Calculated properties

Cd14SiTe16 in I-42m, no. 121
functional: r2SCAN+rVV10
mass per unit volume: 5.70 g/cm3
energy relative to the most stable decomposition products: 40 meV atom⁻¹
cohesive energy: 2.48 eV per atom

Rb5Ca2Y2TaO10 in C2/m, no. 12
functional: r²SCAN
mass per unit volume: 5.18 g/cm3
energy relative to the most stable decomposition products: 33 meV atom⁻¹
cohesive energy: 5.37 eV per atom

Ta2Co3Ir3 in Im-3m, no. 229
functional: r²SCAN
mass per unit volume: 17.00 g/cm3
cohesive energy: 6.82 eV per atom
density of states at the Fermi level: 0.717 per eV per atom

RaSi in P2_12_12_1, no. 19
functional: r²SCAN
mass per unit volume: 6.16 g/cm3
energy relative to the most stable decomposition products: 50 meV atom⁻¹
cohesive energy: 3.36 eV per atom